First-principles data

crystal & symmetry & functional & Au-site bond length averaged over the 10 nearest neighbours [angstrom] \\
\hline
PtAuNi2Si4 & Pm & DFT (PBEsol) & 2.634 \\